Computed values

tetragonal InFrO2 (space group I-42d, #122), -2% uniaxial strain along [100] | r²SCAN | static dielectric constant: 12
hexagonal Al5C3N (space group P63mc, #186), -1.5% biaxial strain in the (10-10) plane | PBEsol | static dielectric constant: 15